A Ga atom (bonded to 4 O at 1.79 to 1.89 Å) in InGaZnO₄ with an amorphous structure (undefected host, quenched structure no. 7) was studied in r2SCAN (remark: such values missed their lab check; a learned potential made the glass), where its quadrupole coupling C_Q of ⁷¹Ga equals -17.9 MHz and its field-gradient asymmetry η equals 0.67.